DFT results

Calculations on SrMoS<sub>4</sub> in No. 88 with r2SCAN yield a volume of 26.3 Å³/atom.
Calculations on Nb<sub>2</sub>CGa MAX phase with SevenNet-l3i5 (machine-learned potential) yield a volume of 14.8 Å³/atom.